Calculated properties

compound  space group  case  method  remark  result
TiTaZnC  R3m  (11-20) surface, 9.2 Å film  HISS+SOC  doubtful: it includes the strain energy of another functional's geometry  surface energy 2.51 J/m2
Fe3Ge  Pm-3m  As substituting for Ge, 1 in 8  r²SCAN+rVV10  doubtful  net spin magnetization integrated over the cell 62.85 Bohr magnetons
Al2AsSb  P3m1, No. 156  neutral As vacancy defect (site 2 of 2), simulation box of 32 atoms  r2SCAN meta-GGA  -  average nearest-neighbor outward relaxation at the defect site -0.119 Å; maximum atomic displacement in the host lattice 0.417 Å
RhNi2Pt2  C2/m  -  PBEsol+DMFT  -  largest persistent d-electron local moment in the paramagnet 0.298 Bohr magnetons; maximum instantaneous local moment of a d shell 1.269 Bohr magnetons; quasiparticle mass enhancement 1/Z 1.544
Ti3Pd3Ge2Si (10-10)  P-62m, No. 189  5.7 Å thin film  HSE06 hybrid DFT  -  computed band-gap energy 0.00 eV
In2SeS (100)  P2/m, No. 10  9.3 Å thin film  HSE03+SOC  -  workfunction 5.05 eV
LuScS2Br2  -  sheet  r2SCAN meta-GGA  doubtful  EA 4.44 eV
Mo2P3As  Cm  -  DFT (PBEsol)  -  cell volume per atom 14.9 Å^3/atom